Crystal	Case	Theory	Remark	Electronic energy of the third saddle point (Si-O breaking) relative to the separated-reactant limit [kJ mol⁻¹]
Si–O bond cleavage in Si(OH)2F-OSiH3 (a cluster model of SiO2) by HF2⁻ in aqueous solution	2 additional explicit water molecules, 1 M etchant, associative mechanism	ωB97M-V/SMD//B3LYP-D4	this method missed its lab check; no saddle was found, so a constrained structure stands in for it	-39.9